DFT results

Q: What does PBEsol give for LaNi3 (space group R-3m) (under uniaxial strain of +1% in the [1-100] direction)?
A: The unit-cell parameter a is 4.997 Å, the cell length c is 24.58 Å, the theoretical density is 8.920 g/cm3, the average nearest-neighbor distance is 2.551 Å, the smallest first-neighbour distance of nickel is 2.433 Å and the longest Ni bond length in the first coordination shell is 2.559 Å.
In the lab, unstrained LaNi3 (hexagonal, R-3m) shows a = 5.083, c = 25.09 Å.

Q: What does r²SCAN give for B2 NiAl (space group Pm-3m)?
A: The unit-cell parameter a is 2.862 Å, the theoretical density is 6.071 g/cm3, the average nearest-neighbor distance is 2.478 Å, the smallest first-neighbour distance of nickel is 2.478 Å and the longest Ni bond length in the first coordination shell is 2.478 Å.
When it is measured, a = 2.887 Å (298 K) and the density is 5.9 g/cm³ (298 K).

Q: What does PBEsol give for Pt3Ge (space group C2/m)?
A: The unit-cell parameter a is 7.817 Å, the lattice constant b is 7.810 Å, the cell length c is 5.470 Å, the theoretical density is 18.19 g/cm3, the average nearest-neighbor distance is 2.492 Å and the conventional-cell β is 134.0 deg.

Task: estimate the LDA result for Cr3Fe3Ir2 (space group P-6m2).
Answer: unit-cell parameter a 5.080 Å, cell length c 4.005 Å, theoretical density 13.13 g/cm3 and average nearest-neighbor distance 2.433 Å